Simulation summary

When InGa3P4 (P3m1, No. 156) (-3% biaxial strain parallel to (10-10), zero out-of-plane strain) is calculated with r²SCAN+rVV10 (remark: doubtful), the effective mass of electrons is 0.34 mₑ.
We ran DFT-HSE06 on SrLiSb (P6_3/mmc, No. 194) and found that its effective mass of electrons is 0.35 mₑ.
We ran DFT-r2SCAN on CdBe4S3Te2 (Imm2, No. 44) (+3.38% [001]/[100] shear strain) and found that its effective mass of electrons is 0.64 mₑ.
When MgZnSe2 (Aem2, No. 39) is calculated with DFT-r2SCAN, the effective mass of electrons is 0.17 mₑ.
When Y2C3N6 (C2/m) (-2.4% biaxial strain in the (001) plane) is calculated with SCAN, the effective mass of electrons is 0.79 mₑ.
We ran mTASK on MnSnCl6 (P312, No. 149) (remark: not the ground state) and found that its effective mass of electrons is 0.46 mₑ.
We ran LAK on As2S2Se (R3m, No. 160) (biaxially strained by +0.5% in the (0001) plane) and found that its effective mass of electrons is 0.19 mₑ.
When MgZnTe2O8 (P2) (on the lattice of MgZnW2O8) is calculated with DFT-PBEsol, the effective mass of electrons is 0.27 mₑ.
When Sr2PbB3P3O15 (C2, No. 5) (ε_[100] = +1%, uniaxial) is calculated with DFT-PBEsol (remark: doubtful), the effective mass of electrons is 2.26 mₑ.
We ran DFT-r2SCAN on Hf2N2Se (P6_3/mmc, No. 194) (biaxially strained by +1.6% in the (0001) plane) and found that its effective mass of electrons is 0.44 mₑ.
When ZrPtS4 (P2/m, No. 10) (biaxially strained by +1% in the (100) plane) is calculated with rev-vdW-DF2, the effective mass of electrons is 0.43 mₑ.
We ran SCAN on KAgO2 (Pmmm, No. 47) (biaxially strained by -1% in the (001) plane) and found that its effective mass of electrons is 0.76 mₑ.
We ran rVV10 on C10H4Cl5NO2S (P-1) (-3% uniaxial strain along [001], other dimensions held) (remark: doubtful) and found that its effective mass of electrons is 3.88 mₑ.
When YAB (YAl3B4O12) (R32, No. 155) (at a pressure of 4 GPa) is calculated with HLE17 (remark: doubtful), the effective mass of electrons is 4.23 mₑ.
When Pb3MgS4 (P4/mmm) (+1% biaxial strain in the (001) plane) is calculated with SCAN, the effective mass of electrons is 0.17 mₑ.
We ran TASK on C3H5AuFN (P21/m) and found that its effective mass of electrons is 2.99 mₑ.
When BaPb2Te3 (P-3m1, No. 164) (biaxially strained by +1% in the (0001) plane) is calculated with DFT-r2SCAN, the effective mass of electrons is 0.21 mₑ.
We ran LAK on SnZnSSe (P3m1) (+2% biaxial strain in the (0001) plane) and found that its effective mass of electrons is 0.54 mₑ.
We ran r²SCAN+rVV10 on GeSc4STe6 (P-3m1) (remark: doubtful: the gap is so narrow that the bands may be inverted) and found that its effective mass of electrons is 0.80 mₑ.
We ran DFT-PBEsol on ScSbLa2O6 (R3) (remark: doubtful) and found that its effective mass of electrons is 2.98 mₑ.
When C5H10N10O2 (P-1) (at 0.5 GPa) is calculated with r²SCAN+D3(BJ) (remark: doubtful: the cell isn't fully relaxed), the effective mass of electrons is 5.75 mₑ.
When Rb2AgTlF6 (C2/m, No. 12) (ε_[100] = -1%, uniaxial) is calculated with DFT-PBEsol, the effective mass of electrons is 0.51 mₑ.
When MgTa2O6 (Cmmm) is calculated with DFT-PBEsol, the effective mass of electrons is 0.91 mₑ.
When CTe2 (P42/mnm) (at 2 GPa) is calculated with r²SCAN+rVV10 (remark: doubtful), the effective mass of electrons is 0.46 mₑ.
We ran vdW-DF-C09 on CdBAsO5 (P3_121, No. 152) and found that its effective mass of electrons is 0.32 mₑ.
When Pb3ZrTiSnO9 (Cm, No. 8) is calculated with mBJ (remark: doubtful), the effective mass of electrons is 2.48 mₑ.
We ran r²SCAN+D3(BJ) on WSSe (P-6m2, No. 187) (+1% biaxial strain parallel to (0001), zero out-of-plane strain) and found that its effective mass of electrons is 0.41 mₑ.
We ran optB86b-vdW on C2H8ClN5O (P-1, No. 2) (ε_[001] = -1.5%, uniaxial) (remark: doubtful) and found that its effective mass of electrons is 4.38 mₑ.
When Sc2VPO8 (I-4m2, No. 119) (at a pressure of 6 GPa) is calculated with DFT-PBEsol, the effective mass of electrons is 1.49 mₑ.
When RaMgAsH (P3m1, No. 156) is calculated with DFT-r2SCAN, the effective mass of electrons is 0.33 mₑ.
We ran DFT-PBEsol on InSiP (R3m) (remark: doubtful) and found that its effective mass of electrons is 0.18 mₑ.
When Cd3MgS2Te2 (Pmm2, No. 25) is calculated with MS2, the effective mass of electrons is 0.14 mₑ.